Task: estimate the DFT-r2SCAN result for orthorhombic Ru4B (Pbcm).
Answer: density ρ 11.34 g/cc, formation energy with respect to competing phases 138 meV per atom, atomization energy per atom 6.28 eV per atom and DOS(EF) 0.95 per eV per atom

Q: What does DFT-r2SCAN give for monoclinic Nb4Si (P2_1/m)?
A: The formation energy per atom is -0.4 eV per atom.

Task: estimate the DFT-r2SCAN result for Ti2Co12P7 (P-6).
Answer: net magnetic moment μ 0.4 μB/atom

Task: estimate the DD-r2SCANH with spin-orbit coupling result for β-InSe.
Answer: excess of the smallest direct bandgap over the fundamental bandgap at the DD-r2SCANH level 0.00 eV

Task: estimate the DFT-r2SCAN result for monoclinic TiMnNd2O6 (P2_1/c).
Answer: bulk modulus 169 GPa

Q: What does DFT-r2SCAN give for triclinic Ru4Gd4La9Na3I20 (P1)?
A: The density ρ is 5.29 g/cc, the formation energy with respect to competing phases is 64 meV per atom and the atomization energy per atom is 3.95 eV per atom.

Task: estimate the DFT-r2SCAN result for tetragonal CsBC2O6 (I-42d).
Answer: net magnetic moment μ 0.0 μB/atom

Q: What does DFT-r2SCAN give for rhombohedral Zn2Lu2O5 (R-3m)?
A: The density ρ is 8.06 g/cc, the formation energy with respect to competing phases is 199 meV per atom and the atomization energy per atom is 5.54 eV per atom.

Task: estimate the r2SCAN+U result for cubic CuBiO3 (Fd-3m).
Answer: volume per atom 12 Å3/atom

Task: estimate the r2SCAN with spin-orbit coupling, self-consistent result for tetragonal Mn2La3PN4 (P4/mmm).
Answer: MAE per unit volume K in r2SCAN with self-consistent spin-orbit coupling 0.68 MJ/m³ and magnetocrystalline anisotropy energy per magnetic site in r2SCAN with self-consistent spin-orbit coupling 0.333 meV

Q: What does DFT-r2SCAN give for orthorhombic ReZrB4 (Cmmm)?
A: The volume per atom is 10 Å3/atom.

As measured, SiI4 (Pa-3) has a cohesive energy of 2.18 eV per atom (heats of formation). As measured, SiI4 (cubic, Pa-3) has a density of 4.198 g/cm³ (194 K).
Task: estimate the DFT-r2SCAN result for orthorhombic SiI4 (Pbcn).
Answer: density ρ 3.77 g/cc, formation energy with respect to competing phases 5 meV per atom and atomization energy per atom 2.37 eV per atom

In the lab, Pt3Zr (P63/mmc) shows a formation enthalpy of -552 kJ/mol, or -1.43 eV/atom (298 K).
Task: estimate the MS2 result for rhombohedral Pt3Zr (R-3m).
Answer: formation energy per atom -1.1 eV per atom

Task: estimate the DFT-r2SCAN result for the (101) surface of Na2SnO3 (C2/c).
Answer: VBM depth below vacuum 5.3 eV

Q: What does DFT-r2SCAN give for CaRuSb2Te6 (P2/m)?
A: The formation energy per atom is -0.5 eV per atom.

Task: estimate the DFT-r2SCAN result for YScF6 (Fm-3m).
Answer: density ρ 2.79 g/cc, formation energy with respect to competing phases 53 meV per atom and atomization energy per atom 6.00 eV per atom

Task: estimate the DFT-r2SCAN result for orthorhombic CrScBa2N4 (Pca2_1).
Answer: density ρ 5.22 g/cc, formation energy with respect to competing phases 242 meV per atom, atomization energy per atom 4.93 eV per atom and DOS(EF) 0.26 per eV per atom

Task: estimate the DFT-r2SCAN result for cubic InFe3 (Pm-3m).
Answer: volume per atom 14 Å3/atom

Task: estimate the DFT-r2SCAN result for orthorhombic VCuRb2O4 (Pnma).
Answer: density ρ 3.87 g/cc, formation energy with respect to competing phases 36 meV per atom and atomization energy per atom 4.74 eV per atom

Q: What does DFT-r2SCAN give for the (001) surface of Fe2GeO5 (P2/m) (remark: may be polar)?
A: The surface formation energy is 1.0 J/m^2.

Task: estimate the r2SCAN+rVV10 result for orthorhombic Sn3O5Te (Pmn2_1).
Answer: density ρ 6.86 g/cc, formation energy with respect to competing phases 125 meV per atom, atomization energy per atom 4.55 eV per atom and DOS(EF) 0.15 per eV per atom

Task: estimate the DFT-r2SCAN result for tetragonal Ga5Cr3Sr (P4/nmm).
Answer: formation energy per atom -0.2 eV per atom

Task: estimate the r2SCAN+rVV10 result for triclinic GeV2S5 (P-1).
Answer: density ρ 3.77 g/cc, formation energy with respect to competing phases 81 meV per atom and atomization energy per atom 4.52 eV per atom

Q: What does r2SCAN+U give for rhombohedral VMgO2 (R-3m)?
A: The spin-spiral stabilization energy relative to the most stable collinear configuration is 8.8 meV per magnetic atom, the spin-spiral rotation angle per unit length is 401 ° per nm, the spin-spiral period is 9 Å and the angular deviation δθ from collinearity for the nearest twisted spin pair in the magnetic spiral is 60 deg.

Task: estimate the AMSET (on r2SCAN's bands) result for tetragonal SnAlGaMgAs4 (I-4).
Answer: μe in the photovoltaic cell 1724.1 cm²/Vs and hole mobility (μh) of the cell's absorber 165.6 cm²/Vs

Task: estimate the DFT-r2SCAN result for tetragonal ZnSrSb3 (P4/nmm).
Answer: volume per atom 30 Å3/atom

Q: What does DFT-r2SCAN give for the (1 1 2) surface of tetragonal Pt3Ir3Zr2 (P4mm)?
A: The surface formation energy is 2.3 J/m^2.

Q: What does DFT-r2SCAN give for E-phase NiTiSi?
A: The computed Eg is 0.0 eV.

Q: What does DFT-r2SCAN give for Lu2Co15Ru2 (R-3m)?
A: The computed Eg is 0.0 eV.

Task: estimate the r2SCAN+rVV10 result for tetragonal Sn2Co4NbZr (P4/mmm).
Answer: volume per atom 15 Å3/atom

Task: estimate the r2SCAN+rVV10 result for monoclinic Au3YS3 (P2/c).
Answer: formation energy per atom -0.9 eV per atom

Q: What does DFT-r2SCAN give for tetragonal RhLaB (P4/nmm) (remark: the magnetic order is undecided)?
A: The net magnetic moment μ is 0.2 μB/atom.